First-principles data

1. amorphous InGaZnO4 (cooled at 3 K/ps), Zn atom (bonded to 4 O at 1.91 to 2.01 Å) (the lower in coupling of 2 such), defect-free, quenched sample 8: LAK on r2SCAN geometries (remark: such values missed their lab check; a learned potential made the glass) ⁶⁷Zn quadrupolar coupling constant C_Q -18.5 MHz